Within DFT (PBEsol), Nb2Mo2CN3 (P3m1) is found to have a density of states within about 0.2 eV of the Fermi energy of 0.400 states/eV per atom.